DFT results

Within r2SCAN, BiBaO<sub>3</sub> (space group #148) is found to have a mean Bader basin volume V<sub>Bader</sub> of Ba of 25.4 Å³, a mean Bader basin volume V<sub>Bader</sub> of Bi of 16.7 Å³ and a mean Bader basin volume V<sub>Bader</sub> of O of 16.5 Å³. La4AgSiN (space group Cmcm) was studied in r2SCAN, where its quasi-static Q<sub>LSPR</sub> (−ε<sub>1</sub>/ε<sub>2</sub>) at 633 nm equals 0.02, its solar absorptance of an opaque sample equals 50 %, its light transmittance τ<sub>v</sub> of a 10 nm layer equals 33 %, its width of the hyperbolic frequency range equals 0.00 eV and its average imaginary part of the interband relative permittivity (800–2500 nm) equals 29.